Computed values

Q: What does DFT (r2SCAN) give for ordered GeS$_{0.4}$Se$_{0.6}$ in #12?
A: The E$_{form}$ is -0.14 eV per atom.

Task: estimate the DFT-PBEsol result for CdGaS$_{4}$Sb in #82.
Answer: E$_{form}$ -0.38 eV per atom

Q: What does DFT-PBEsol give for O$_{5}$TaV in #31 (remark: doubtful)?
A: The E$_{form}$ is -2.59 eV per atom.

Task: estimate the PET-OMat-S (machine-learned potential) result for KEuAu2Al2 in Cm.
Answer: E$_{form}$ -0.37 eV per atom